Computed values

Crystal	System	Theory	Remark	Result
gaseous Zn(NCO)	name: (isocyanato)zinc	ωB97M-V without VV10//ωB97X-D3(BJ)	-	total dipole moment 4.05 D
gaseous MoCl4I⁺	singlet, cation of: tetrachloroiodomolybdenum	ωB97M-V//ωB97X-D3(BJ)	a ground state's spin is unsure	relative electronic energy of the triplet (singlet = 0) 0.00 eV
wurtzite ZnO(0001) film sandwiched between Nb-terminated NbN(111) electrodes under short-circuit conditions	8 cation planes thick, rock-salt NbN strained to fit the film, single domain, at the interface that the polarization points toward	r2SCAN+rVV10	not checked against measurements; an interface reacted; the film reconstructed here	number of contacts from film O to electrode Nb, normalized by interface area 33.3 per nm²; d$_{min}$(O_film–Nb_electrode) 2.18 Å; ⟨d⟩ of O(film)–Nb(electrode) contacts 2.19 Å
H-covered Si(001)-2×1 with rebonded SB steps	reaction H* + H* → H2(g) (recombinative desorption) at two neighbouring rebonded atoms at a step's foot (Ge-H and Ge-H), 4.73 nm² cell	rev-vdW-DF2//r2SCAN+rVV10	not checked against measurements	reaction energy to the separated products 1.50 eV